Calculated properties

Q: What does r2SCAN+rVV10 give for the ligand transfer F* + Sn(acac)2 → acac* + SnF(acac), which hands acac to a top Hf atom (originally bonded to 5 F and 1 O) on a-HfO₂ with 6.7 F/nm² (1.19 nm² cell) (remark: not checked against measurements; one patch of a glass that a learned potential made; the surface is metastable, as it has a lower form)?
A: The energy of the most strongly bound state found (relative to the separated reactants) is -2.60 eV and the reaction energy (from the most strongly bound state found to the separated products) is 1.93 eV.

Q: What does ωB97M-V//r2SCAN+rVV10 give for the ligand transfer F* + B(CH3)3 → CH3* + BF(CH3)2, which hands CH3 to a top Al atom (originally bonded to 6 F) on α-AlF₃(011̄2), six-coordinated site (1.92 nm² cell) (remark: not checked against measurements)?
A: The energy of the most strongly bound state found (relative to the separated reactants) is -1.00 eV and the reaction energy (from the most strongly bound state found to the separated products) is 1.46 eV.

Q: What does rev-vdW-DF2//r2SCAN+rVV10 give for the ligand transfer F* + Al(CH3)3 → CH3* + AlF(CH3)2, which hands CH3 to a top Zn atom (originally bonded to 4 F and 1 O) on fluorinated wurtzite ZnO(10-10), with 11.9 F per nm² (1.34 nm² cell) (remark: not checked against measurements; the surface is metastable, as it has a lower form)?
A: The energy of the most strongly bound state found (relative to the separated reactants) is -2.27 eV and the reaction energy (from the most strongly bound state found to the separated products) is 1.67 eV.